{"formula": "amorphous Si3N4 with 4.3 NH2 and 4.3 NH per 100 Å² of surface", "case": "tricarbonyl(cycloheptatriene)molybdenum adsorbed on a full inhibitor layer of butanal (bound by butanal → C4H8O*; 0.9 per nm²), 1.16 nm² surface unit cell", "xc": "optB88-vdW//r2SCAN+rVV10", "remark": "not checked against measurements; one patch of a glass that a learned potential made; the slab has a lower form", "molecular adsorption energy (negative if bound) [eV]": -1.09}
{"formula": "an isolated pair of neutral Mg and Nb atoms", "case": "lowest electronic state found, head-on collision, by centre-of-mass energy", "xc": "scalar-relativistic MP2", "remark": "not checked against measurements; less sure, as one determinant describes the pair poorly", "distance of closest approach (at 300 eV) [Å]": 0.719}
{"formula": "wurtzite AlN with Ca on 8.33% of the cation sites and Hf on 8.33% of the cation sites", "case": "(0001) film at 0% biaxial strain, one quasi-random Al40Ca4Hf4N48 cell", "xc": "DFT (PBEsol)", "remark": "the same calculation in r2SCAN+rVV10 missed its lab check", "electromechanical coupling kt² [%]": 10.8}
{"formula": "orthorhombic ZrAl", "sg": "Cmcm, orthorhombic", "case": "missing Zr atom", "xc": "r2SCAN + dilute-defect thermodynamics", "remark": "this method missed its lab check on diffusion in compounds; uses lower magnetic states in which it wasn't relaxed", "effective (Arrhenius) formation energy at 300 °C (stoichiometric crystal) [eV]": 3.06, "effective (Arrhenius) formation energy at 300 °C (0.2 at.% excess Al) [eV]": 2.38, "effective (Arrhenius) formation energy at 300 °C (0.2 at.% excess Zr) [eV]": 3.74}
{"formula": "pair of neutral Pd and In atoms in vacuum", "case": "lowest state found, referenced to the free atoms", "xc": "scalar-relativistic MP2", "remark": "not checked against measurements", "interaction energy (1.5 Å apart) [eV]": 26.87, "interaction energy (1.6 Å apart) [eV]": 15.98, "interaction energy (1.8 Å apart) [eV]": 4.434, "interaction energy (2 Å apart) [eV]": -0.191, "interaction energy (2.2 Å apart) [eV]": -1.830}
{"formula": "amorphous-phase TiSi2O6", "case": "reaction Ti-O + H2O → Ti-OH + H-O of one molecule with one Ti-O bond, one scissile bond of 2.18 Å chosen for a low-energy transition state and product, 6 O around the attacked Ti, 3 Ti around the leaving O at 92° and 98° to the scissile bond", "xc": "r2SCAN+rVV10", "remark": "this method missed its lab check on reaction energies; a learned potential made the glass; other bonds change too; the search is unsure in glasses with a metal", "free energy of reaction (each gas at 1 bar, 25 °C) [eV]": -1.08, "free energy of reaction (each gas at 1 bar, 400 °C) [eV]": -0.45, "free energy of reaction (each gas at 1 bar, 900 °C) [eV]": 0.35}
{"formula": "(01-12) facet of InF3", "case": "top In atom (originally bonded to 6 F) carrying 2 Cl (the surface has 2 F fewer), surface unit cell of 1.17 nm²", "xc": "r2SCAN+rVV10", "remark": "a state may be metastable", "Bader charge of the In atom [e]": 2.08, "total Bader charge of the ligands [e]": -1.12, "outward displacement of the In atom [Å]": 0.06, "length of the In atom's shortest bond to the surface [Å]": 2.07, "number of the In atom's remaining bonds to the surface": 4}
{"formula": "gaseous SnCl2(OH)⁺", "case": "singlet, cation of: dichloro(hydroxo)tin", "xc": "ωB97X-D3(BJ)", "Hirshfeld charge on the Sn atom [e]": 0.97, "least positive Hirshfeld charge on one Cl atom [e]": 0.03, "most positive Hirshfeld charge on one Cl atom [e]": 0.05, "Hirshfeld charge on the hydroxo ligand [e]": -0.05}
{"formula": "gas-phase reaction MgCpPh → MgCp + Ph", "xc": "r2SCAN-D4//PBE0-D3(BJ)", "remark": "not checked against measurements", "bond dissociation enthalpy at 298 K [kJ/mol]": 277.9}
{"formula": "amorphous In-Ga-Zn-O (In:Ga:Zn = 1:3:6)", "case": "O atom (bonded to 4 Zn; 3.27 Å from the defect) at interstitial H (charge +1; as a hydroxyl; nearest metals Zn at 2.4 Å, Zn at 2.5 Å, Zn at 2.7 Å, Ga at 2.9 Å and In at 2.9 Å)", "xc": "LAK on r2SCAN geometries", "remark": "such values missed their lab check; a learned potential made the glass", "quadrupole coupling C_Q of ¹⁷O [MHz]": 0.47}
{"formula": "MoSi2", "case": "step along [1-11] on the (110) surface, C11b structure, unreconstructed, one layer high, from the vicinal (2 1 -1) surface with terraces 5.9 Å wide, second lowest-energy edge termination in PBEsol at midway chemical potentials, whose least coordinated atom is Si with 5 neighbours, with 1 more Si atom per period than the crystal and its terraces would have", "xc": "DFT (PBEsol)", "lowering of the step energy by relaxation (per period) [meV]": 91, "number of missing neighbours per period (within 3.13 Å, beyond the terraces')": 4, "step period [Å]": 4.52, "step height [Å]": 2.26}
{"formula": "OH-terminated α-cristobalite SiO2(101) bearing 4.9 single Si–OH groups per square nanometer", "case": "Cl atom (in Cl2HSi; bonded to Si; one of 2 alike) of the adsorbed product of the step O-H* + SiHCl3 → O-SiHCl2* + HCl, θ = 0.61 nm⁻²", "xc": "r2SCAN on r2SCAN+rVV10 geometries", "remark": "the product may have lower forms", "Bader charge of Cl (ground state) [e]": -0.74, "Bader charge of Cl (with the core hole, counting its charge) [e]": 0.04, "adsorbate's gain of Bader electrons with the core hole (which overstates the charge transfer)": 0.10, "range of the initial-state Cl 2p3/2 shifts over the like atoms (highest less lowest) [eV]": 0.16}